{"compound": "AlB₂N₃", "space_group": "Cm, No. 8", "system": "at a pressure of 4.5 GPa", "method": "HSE06@PBE", "calculated smallest direct gap [eV]": 4.375}